Calculated properties

Crystal  System  Theory  Remark  σ_surf along the 5.06 Å cell vector (tension-positive convention) [N/m]  Tension-positive surface stress at right angles to the cell's 5.06 Å side [N/m]  Magnitude of the surface shear stress along the 5.06 Å cell edge [N/m]
a free-standing (112) film of 8 cation layers cut from tetragonal (P42/nmc) Hf0.5Zr0.5O2  indexed on a 3.6 × 3.6 × 5.2 Å cell, Hf and Zr in alternate planes, with 3 HCl taken up on each face per 37 Å² cell  r2SCAN+rVV10  not checked against measurements; it may have no barrier to the lower form; only metastable  -2.46  -0.47  0.04